Computed values

| formula | system | theory | remark | result |
|---|---|---|---|---|
| the reaction Ru(cymene)(chd)* → Ru(cyclo[CH2CHCHCHCHCH])(cymene)* + H* on Ru(10-15) precovered with 5.9 NH per nm² | 1.69 nm² cell, chd: 1,3-cyclohexadiene, cymene: p-cymene | harmonic transition-state theory on optB88-vdW//rev-vdW-DF2 | the same calculation in rev-vdW-DF2 missed its lab check on clean surfaces' barriers; the layer rearranges into a higher form than its reference, and a lower one may exist; the search may have missed a lower arrangement of the layer; may be too fast, as any rise to the separated fragments isn't counted | log10 of the reactive uptake coefficient at 300 °C, excluding site blocking by the layer 0.0 |
| reaction Rh(C2H4)2(acac)* → Rh(C2H4)(acac)* + C2H4* on Rh(111) precovered with 23.5 B per nm² | 1.57 nm² cell, acac: acetylacetonate | harmonic transition-state theory on optB88-vdW//rev-vdW-DF2 | the same calculation in rev-vdW-DF2 missed its lab check on clean surfaces' barriers; the layer has a lower arrangement that the search missed; the surface itself rearranges; the search may have missed a lower arrangement of the layer; may be too fast, as any rise to the separated fragments isn't counted | base-10 logarithm of the reactive sticking coefficient at 300 °C 0.0 |
| surface reaction Al(CH<sub>3</sub>)<sub>3</sub>(ads) → Al(CH<sub>3</sub>)<sub>2</sub>(ads) + CH<sub>3</sub>(ads) on (CH<sub>3</sub>)<sub>3</sub>CN-covered Mo(110) (2.9 (CH<sub>3</sub>)<sub>3</sub>CN per nm²) | surface cell area 1.75 nm² | harmonic transition-state theory on rev-vdW-DF2 | this method missed its lab check on clean surfaces' barriers; any barrier to entering the layer is left out; may be too fast, as any rise to the separated fragments isn't counted | log10 of the reactive uptake coefficient at 300 °C, excluding site blocking by the layer -2.4 |